Computed values

Formula, Symmetry, System, Theory, Remark, WF [eV]
MgLaCu2, -, "(10-10) film, around 8 angstroms thick, outermost copper swapped out for gold", DFT (LDA), -, 3.67
TaNb2Mo3 (010) surface, Amm2, 4.8 Å thick film, DFT (r2SCAN), -, 3.70
Sc2Au3Ag, -, "(110) film, about 12 Å thick, with Zn for the outermost Ag", DFT (r2SCAN), -, 4.26
Ca3PdIn3Ge2, P-62m, "(10-10) surface, 12.6 Å film", optB88-vdW, -, 3.26
Y3Sb2S (10-10) surface, P-3m1, 7.2 Å thick film, DFT (r2SCAN), -, 3.23
CaMn2NP, -, "(100) film, thickness ≈ 7 Å, indices referred to the ordered cell, Zn substituted for the outermost Mn", DFT (r2SCAN), doubtful, 4.06
Ag3Cu7 (110) surface, P4mm, 5.8 Å thick film, r²SCAN+SOC, -, 4.53
TiCrMnAl, F-43m, "(110) surface, 6.3 Å film", DFT (LDA), -, 4.25